## GePt2SiTi2 (space group R3m, rhombohedral)
hybrid DFT (HSE06) results
theoretical band gap: 1.7 eV

## Al2As3In5P4 (space group R3m, rhombohedral), +2.4% biaxial strain in the (0001) plane, other dimensions held
mTASK results
theoretical band gap: 1.5 eV

## HfS8Si2Ti (space group I-4m2, tetragonal)
GLLB-SC results
theoretical band gap: 1.9 eV

## Pb4Se5Sn (space group C2/m, monoclinic)
mBJ results
theoretical band gap: 0.7 eV

## CaCdZn2S4 (space group Amm2), -1.5% uniaxial strain along [100]
vdW-DF-cx results
theoretical band gap: 1.6 eV

## Se4Tl2Zn (space group I-4, tetragonal)
r2SCAN+D3(BJ) results
theoretical band gap: 0.6 eV

## MgO2Zn (space group Pmmn, orthorhombic)
DFT-PBEsol results
theoretical band gap: 2.4 eV
expt.: Mg0.5Zn0.5O (alloy): band gap 4.5 eV (film, metastable solid solution)

## magnesium aluminium oxide spinel (space group Fd-3m, cubic)
HISS results
theoretical band gap: 8.4 eV

## AlCu2Ni2 (space group I4/mmm, tetragonal)
OFR2 results
theoretical band gap: 0.0 eV

## Cs2I6MnSr (space group Fm-3m, cubic)
r2SCAN+rVV10 results
theoretical band gap: 2.9 eV

## CdSnTe4Zn2 (space group C2/m, monoclinic), +1% biaxial strain in the (010) plane
hybrid DFT (HSE06) results
theoretical band gap: 0.0 eV

## MnO6Pd2Pt (space group Cmmm, orthorhombic), +1.5% biaxial strain in the (001) plane, other dimensions held
LDA+U results
theoretical band gap: 0.0 eV

## WMoRu5Ir (space group Amm2)
DFT-PBEsol results
theoretical band gap: 0.0 eV

## B2GeMo6 (space group P312, trigonal)
MS-PBEl results
theoretical band gap: 0.0 eV

## Al2GaN4Sc (space group Pmm2, orthorhombic), +2% biaxial strain in the (001) plane, other dimensions held
hybrid DFT (HSE06) results
theoretical band gap: 3.8 eV

## AgLa2NiSb2 (space group P-6m2, hexagonal)
hybrid DFT (HSE06) results
theoretical band gap: 0.0 eV

## AlSiTe3 (space group C2/m, monoclinic)
hybrid DFT (HSE06) results
theoretical band gap: 1.7 eV

## Mo4S3Se3Te2 (space group P3m1)
hybrid DFT (HSE06) results
theoretical band gap: 0.0 eV

## MgS (space group R3m)
HSEsol results
theoretical band gap: 4.4 eV

## Ga4AsP3 (space group I-42m)
B3PW91 results
theoretical band gap: 2.5 eV
expt.: GaP0.75As0.25 (alloy, F-43m): band gap 2.12 eV (300 K, indirect, single-crystal epitaxial film, optical measurement)

## Al2CNSc6 (space group Fm-3m, cubic), +2.4% uniaxial strain along [111], other dimensions held
hybrid DFT (HSE06) results
theoretical band gap: 0.0 eV

## SrGa2O4 (strontium gallate) (space group Pnma, orthorhombic), on the lattice of SrAl2O4
RS-DDH results
theoretical band gap: 6.4 eV
expt.: unstrained SrGa2O4 (phase not stated): optical gap 4.7 eV (optical absorption)

## AlNiTi (space group P6_3/mmc, hexagonal)
HISS results
theoretical band gap: 0.0 eV

## Cd3Hg2S8Zn3 (space group P3m1, trigonal), -3% biaxial strain in the (0001) plane
hybrid DFT (HSE06) results
theoretical band gap: 1.5 eV

## CuAlSe2 (space group P42/m), +2.25% biaxial strain in the (001) plane
r2SCANh results
theoretical band gap: 3.6 eV
expt.: unstrained CuAlSe2 (chalcopyrite, I-42d): band gap 2.71 eV

## Ba3SSe2 (space group P-3m1)
DFT-PBEsol results
theoretical band gap: 1.9 eV

## AlAs2Ga (space group I-42d, tetragonal), on the lattice of GaAlP2
hybrid DFT (HSE06) results
theoretical band gap: 1.9 eV

## Ge5S4Te (space group C2/m, monoclinic)
HSEsol results
theoretical band gap: 0.2 eV

## Al3Ru2Zn (space group Cmmm, orthorhombic)
hybrid DFT (HSE06) results
theoretical band gap: 0.0 eV

## PSbSnZn (space group Cc, monoclinic)
DFT (LDA) results
theoretical band gap: 0.4 eV

## Pt5Sn (space group P-1)
hybrid DFT (HSE06) results
theoretical band gap: 0.0 eV

## BiKNa2O4 (space group I-42m, tetragonal)
LAK results
theoretical band gap: 2.0 eV